Simulation summary

With PBEsol+DMFT, we obtain for Cr4AuGaC2 (P-6m2, #187) a largest screened d-shell local moment in the paramagnetic phase of 0.573 Bohr magnetons and a max. instantaneous d moment of 2.028 Bohr magnetons.